(100) surface of TiN, initially bare, where 8.4 N per nm² are each replaced by 2 O, recoil ejection of TiO from the surface, TiO (bridging ligands included) kicked normal to and out of the surface, 1 Ti-N, 3 Ti-O and 2 O-Ti bonds to the surface, Ti lying 2.55 Å below the top atom, 0.71 nm² lateral cell, 0 K / r2SCAN meta-GGA / average Bader charge on the bonded N neighbours prior to recoil -1.69 e / average Bader charge on the bonded O neighbours prior to recoil -1.26 e / average Bader charge on the bonded Ti neighbours prior to recoil 1.88 e